First-principles data

Compound, Symmetry, System, Method, Remark, Magnetic moment [Bohr magnetons per atom], lab value
monoclinic Ba3IrO6(010), No. 12, 12.0 Å thick, HISS, not the ground state, 0.3, -
rhombohedral CsErS2, No. 166, -, TASK, -, 0.8, -
hexagonal triiron silicide, No. 194, -, v2-sregTM, -, 1.5, "Fe3Si (DO3, Fm-3m): saturation moment per atom = 1.2 μB (extrapolated to 0 K)"
orthorhombic Sc2MnRh3(100), No. 65, 8.7 Å thick, r2SCAN, -, 0.8, -